Compound & Symmetry & Theory & Result \\
\hline
monoclinic Y6SbAs2Se3 & No. 12 & r²SCAN+rVV10 & Fermi-level DOS including spin-orbit effects 0.34 per eV per atom \\
tetragonal LaRuGeF & No. 129 & DFT-r2SCAN & L* 70; colour parameter a* 1; colour coordinate b* 8; CIE 1976 a,b chroma 8 \\